r2SCAN molecular dynamics run on rearranged form of amorphous HfO2 with F, recoil ejection of F from the surface, kick along the outward normal to the F atom, which has 2 F-Hf bonds to the surface and lies 1.66 Å below the highest atom, 1.19 nm² cell at 0 K, one trajectory after a recoil of 10.02 eV (remark: a learned potential made the glass) finished: F height change z(5.45 fs) − z(0) = 0.54 Å, F height change z(11.47 fs) − z(0) = 1.07 Å, F height change z(17.28 fs) − z(0) = 1.51 Å, F height change z(25.46 fs) − z(0) = 2.04 Å, F height change z(34.97 fs) − z(0) = 2.57 Å, F height change z(43.86 fs) − z(0) = 3.02 Å
r2SCAN molecular dynamics run on molybdenum (110) (clean starting surface, added fluorine coverage 4.8 nm⁻²), recoil ejection of F from the surface, outermost F atom with 3 F-Mo bonds to the surface, 5.613 eV recoil along the outward surface normal, 0.84 nm² cell, 0 K, single trajectory (remark: the fragment may still share charge with the slab where its flight was stopped) finished: F height change z(7.32 fs) − z(0) = 0.54 Å, F height change z(15.6 fs) − z(0) = 1.07 Å, F height change z(23.72 fs) − z(0) = 1.51 Å, F height change z(35.4 fs) − z(0) = 2.04 Å, F height change z(49.33 fs) − z(0) = 2.57 Å, F height change z(62.14 fs) − z(0) = 3.02 Å
r2SCAN molecular dynamics run on TiN(100) slab, bare before N was replaced by 3 F at 5.6 per nm², recoil ejection of F from the surface, PKA: F with 3 F–Ti bonds to the surface, depth from topmost atom: 2.81 Å, E_PKA = 10.77 eV, direction: outward normal, cell: 0.71 nm², temperature: 0 K, one trajectory finished: F height change z(5.21 fs) − z(0) = 0.54 Å, F height change z(10.69 fs) − z(0) = 1.08 Å, F height change z(15.65 fs) − z(0) = 1.52 Å, F height change z(22.46 fs) − z(0) = 2.05 Å, F height change z(30.44 fs) − z(0) = 2.59 Å, F height change z(37.9 fs) − z(0) = 3.03 Å